Task: estimate the r2SCAN+U+rVV10 result for Cu₂FeGaRh₂O₇ [R3m, rhombohedral].
Answer: atomic volume 11.2 Å3/atom